Formula; Space group; Case; Theory; Result
CrMoP2; #187; P-6m2 order with 6% unlike pairs; vdW-DF-cx; DOS within ~0.4 eV of E_F 0.546 states/eV per atom
Ta5V4Co; #123; -; PET-OMat-S (machine-learned potential); bulk elastic modulus 181 GPa